When Na3LiS4 in P3m1 (+1% biaxial strain in the (0001) plane) is calculated with PBEsol+D3(BJ), the atomic volume is 19.6 Å³/atom.
We ran PBE+U on SbFeO2F2 in C2/c and found that its net magnetic moment μ is 0.00 μB/atom.
Experiment gives GeSb2Te4 (stable, layered, R-3m) a density of 6.467 g/cm³ (calculated from lattice parameters). When GeSb2Te4 in R3m is calculated with r2SCAN+rVV10, the D_calc is 6.302 g cm⁻³, the average nearest-neighbor distance is 2.966 Å, the cell length a is 4.244 Å, the length of lattice vector c is 41.88 Å and the shortest Ge–X distance (X any atom) is 2.820 Å.
We ran HSE06@PBE on Be4TeO7 in F-43m and found that its calculated band gap is 3.29 eV.
We ran PBEsol on SrHfS3 in P3m1 and found that its elastic stiffness coefficient c13 is 50.38 GPa, its elastic stiffness coefficient c33 is 76.02 GPa and its elastic stiffness coefficient c44 is 40.30 GPa.
We ran PBEsol on MnFeCo3Ni3 in P4mm (+4.5% axial strain in the [001] direction) and found that its cell length a is 3.432 Å, its length of lattice vector c is 7.268 Å, its D_calc is 8.991 g cm⁻³, its average nearest-neighbor distance is 2.427 Å, its shortest Mn–neighbor distance in the first coordination shell is 2.427 Å and its maximum first-shell bond length around manganese is 2.512 Å.
Measurements on unstrained SiC (cubic, F-43m) find a smallest direct gap of 6.0 eV (300 K). When 3C-SiC in F-43m (+2% axial strain in the [001] direction) is calculated with GW (G₀W₀@LDA), the calculated minimum direct energy gap is 5.671 eV.
We ran HSE06@PBE on In2HfGeO7 in Cm and found that its calculated band gap is 4.14 eV.
We ran r2SCAN on a sheet of TaTeSe and found that its cell length a is 3.584 Å, its lattice parameter b is 6.194 Å, its average nearest-neighbor distance is 2.665 Å, its vertical distance between the top and bottom atoms is 3.811 Å, its shortest Ta–neighbor distance in the first coordination shell is 2.592 Å and its maximum first-shell bond length around tantalum is 2.814 Å.
When TaMnH in Amm2 is calculated with PBE, the net magnetic moment μ is 0.49 μB/atom.
We ran HSE06@PBE on MgCdGa2Al2O8 in Imm2 (+1% axial strain in the [100] direction) and found that its calculated minimum direct energy gap is 4.437 eV.
We ran PBE on LiRh3 in Imm2 (under biaxial strain of +1.6% in the (100) plane, other dimensions fixed) (remark: doubtful) and found that its ΔE vs. the undeformed cell is 8.340 meV/atom.
We ran PBEsol on MgZn2O3 in P3m1 (remark: without LO-TO splitting) and found that its highest phonon wavenumber at q = 0 (without LO–TO splitting) is 633 cm⁻¹.
We ran PBEsol on ScMn2AlAs in I4mm (spins ferromagnetic) and found that its near-Fermi-level density of states (DOS, window half-width ≈ 0.4 eV) is 0.678 states/eV per atom, its spin polarization near EF is -0.81 % and its largest local spin magnetic moment μ_spin is 2.092 μB.
We ran LDA on GeSiO4 in Fmmm (16 GPa) and found that its calculated minimum direct energy gap is 4.606 eV.
We ran r2SCAN on Cs2MnTe2 in Ibam and found that its net magnetic moment μ is 1.00 μB/atom.
When In3AlAs2Bi2 in Cm is calculated with PET-OMat-S (machine-learned potential), the atomic volume is 32.9 Å³/atom.
We ran PBEsol on VHfCN in R3m (+2% axial strain in the [1-100] direction) and found that its near-Fermi-level density of states (DOS, window half-width ≈ 0.2 eV) is 0.457 states/eV per atom, its average Fermi velocity is 3.972 10⁵ m/s, its ΔE vs. the undeformed cell is 5.499 meV/atom and its uniaxial stress (tension positive) is 8.717 GPa.
When KBi5V4O18 in Cm is calculated with r2SCAN, the net magnetic moment μ is 0.00 μB/atom.
We ran MACE-MPA-0 (machine-learned potential) on NdNaOS in P4/nmm and found that its E_f is -2.25 eV atom⁻¹.
We ran r2SCAN+rVV10 on HfZrS4 in R-3m and found that its atomic volume is 19.1 Å³/atom.
We ran LDA on TiAl in P-6m2 (biaxial ε∥ = -3%, (0001) plane) (remark: without LO-TO splitting) and found that its highest phonon wavenumber at q = 0 (without LO–TO splitting) is 355 cm⁻¹.
We ran rSCAN on NaLi2F3 in I4/mmm (remark: doubtful) and found that its hole effective mass (harmonic mean over directions) is 2.382 m₀.
We ran PBE on AgBiTa4O12 in P-1 and found that its D_calc is 6.598 g cm⁻³, its average nearest-neighbor distance is 1.911 Å, its cell length a is 5.696 Å, its lattice parameter b is 7.671 Å, its length of lattice vector c is 7.713 Å and its avg. NN distance at the Ta site (5 neighbors) is 1.970 Å.